Computed values

TaSiC2 (R3m) (-0.8% uniaxial strain along [1-100]) was studied in DFT-r2SCAN, where its average strain perpendicular to the loading direction equals 0.178 %.